First-principles data

formula; symmetry; theory; result
monoclinic LaAlSe2; P21/m; r²SCAN; volume 24.5 Å³/atom
orthorhombic SrCdO2; Pnma; r2SCAN+D3(BJ)-ATM; energy of formation -2.17 eV/atom